* Al3Cu3NbTa (P4mm), (001)-plane biaxial strain: -1.5%: PBEsol minimum optical phonon frequency ω_min at the Γ point (imaginary modes negative) 113.1 cm^-1
* hexagonal GePd2 (P-62m), (0001)-plane biaxial strain: -2%: LAK DOS near E_F (about ±0.2 eV) 0.230 states/eV per atom, E_strain 5.070 meV/atom, mean in-plane stress σ_∥ (positive = tensile) -2.469 GPa
* CdSeTeZn (I212121), external pressure of 2 GPa: CHGNet 0.3.0+D3(BJ) (machine-learned potential) (remark: doubtful: it relaxed to a cell whose proportions differ from the given one's by over 8%; without LO-TO splitting) maximum zone-center phonon frequency (no LO-TO splitting) 193 cm^-1
* SSeTa (P2/m): r2SCAN+rVV10 (remark: without LO-TO splitting) maximum zone-center phonon frequency (no LO-TO splitting) 354 cm^-1
* K2SCl4IBr (I4): PBEsol compression modulus 13 GPa
* MgS3Zn2 (I-4m2), external pressure of 3 GPa: r2SCAN ΔV/V -3.686 %
* Ca2H5Ir (I4mm): PBEsol (remark: doubtful) average electronic part of the relative permittivity 7.118, zero-frequency electronic refractive index (directional average) 2.668
* CaN4Sr (C2), under uniaxial strain of +2% in the [010] direction: TASK calculated VBM–CBM gap 0.00 eV